compound; space group; system; functional; remark; result
LaAg2O4; I41/a; neutral He interstitial, 28-atom cell; hybrid DFT (HSE06); -; N(E) within ~0.4 eV of EF 0.294 states/eV per atom
monoclinic Ba2Mg6In (1 0 0) surface; C2/m; 21.2 Å thick layer; optB88-vdW; -; calculated VBM–CBM gap 0.00 eV
tetragonal ScFe4P2 (1 0 0) surface; P42/mnm; 10.2 Å thick layer; DFT-PBEsol; -; "average distance from each atom to its closest neighbor 2.292 Å; height difference between the highest and lowest nuclei in the film 9.637 Å; smallest interatomic separation 2.203 Å"
hexagonal Cs2Ni3S4; P63/mmc; Se(S) (site 1 of 2), sublattice concentration 1/16; DFT (r2SCAN); -; "unit-cell edge length a 5.865 Å; lattice parameter c 15.26 Å; average distance from the dopant site to its 3 nearest neighbors 2.325 Å; relative change in mean atomic volume 0.662 %"
Cs2SnCl3Br; I4mm; (100) surface, 13.7 Å film; hybrid DFT (HSE06); -; "average distance from each atom to its closest neighbor 3.002 Å; height difference between the highest and lowest nuclei in the film 11.27 Å; smallest interatomic separation 2.631 Å"
trigonal Zr2CuZn6; P-3m1; -; PET-OMAD-S (machine-learned potential); -; "elastic constant C44 48.59 GPa; Poisson's ratio (Hill) 0.321; longitudinal wave speed cL in a polycrystal 4.740 km s⁻¹; isotropic aggregate VS 2.433 km s⁻¹; Debye characteristic temperature from elastic data 326.9 K"
monoclinic Sc3In3Ga2N8; P2/m; Mg(Ga) (site 2 of 2), sublattice concentration 1/4; DFT-PBEsol; -; substitutional energy -0.77 eV
tetragonal Zr3Fe; P4/mmm; -; MS-B86bl; doubtful: it includes the strain energy of another functional's geometry; E_form -0.07 eV per atom